Computed values

m-hafnium oxide, rhodium-on-hafnium substitution, charge 0, spin 1/2, about C1 symmetry, nucleus: O with 1 Rh at 1.91 Å and 2 Hf at 2.09 to 2.16 Å, 1.91 Å from the atom with the most spin by r²SCAN on HSE06 geometries (remark: in a test radical the isotropic part was over 25% off the all-electron value) → isotropic ¹⁷O hyperfine coupling a -13.4 MHz, axial ¹⁷O hyperfine coupling b (A∥ = a + 2b) -19.1 MHz
theta-alumina, hydrogen interstitial neighboring a fluorine-on-oxygen substitution, charge -1, spin 1/2, on the O site with 3 Al at a mean 1.83 Å, about C1 symmetry, nucleus: O with 3 Al at 1.78 to 1.85 Å, 3.37 Å from the atom with the most spin by HSE06 (remark: this charge is never the stable one) → isotropic ¹⁷O hyperfine coupling a -79.1 MHz, axial ¹⁷O hyperfine coupling b (A∥ = a + 2b) -5.04 MHz, quadrupole coupling eQVzz/h of ¹⁷O 3.08 MHz, field-gradient asymmetry η 0.12, net spin on the atom (in its Voronoi cell) 0.056 electrons, net s spin on the atom (in its PAW sphere) 0.008 electrons